DFT results

α-cristobalite SiO2(101) slab terminated with F at an areal density of 4.9 nm⁻², etch step (*O)SiF3 + HF(g) + HF(g) → *OH + HF(g) + SiF4(g) (HF breaking the last Si-O back bond, with a second HF as the proton's relay; once the site has reacted with 2 HF), computational cell spanning 1.63 nm² in the surface plane
functional: r²SCAN+rVV10
Si-F distance at the transition state (a bond that the reaction forms): 1.84 Å
F-H distance at the transition state (a bond that the reaction forms): 1.13 Å
O-H distance at the transition state (a bond that the reaction forms): 1.20 Å
F-H distance at the transition state (a bond that the reaction breaks, shorter of two): 1.16 Å
F-H distance at the transition state (a bond that the reaction breaks, longer of two): 1.17 Å
scissile Si–O bond length in the transition structure: 1.75 Å

Si(111) surface with each topmost Si atom bonded to one H atom, etch step (*Si)SiHCl2 + HF(g) + H2O(g) → *SiH + H2O(g) + SiHCl2F(g) (HF breaking the last Si-Si back bond, with H2O as the proton's relay), computational cell spanning 1.15 nm² in the surface plane
functional: r²SCAN+rVV10
Si-F distance at the transition state (a bond that the reaction forms): 1.70 Å
O-H distance at the transition state (a bond that the reaction forms): 0.99 Å
Si-H distance at the transition state (a bond that the reaction forms): 1.95 Å
scissile F–H bond length in the transition structure: 1.88 Å
scissile O–H bond length in the transition structure: 1.19 Å
TS bond distance of the Si–Si bond cleaved in the reaction: 2.65 Å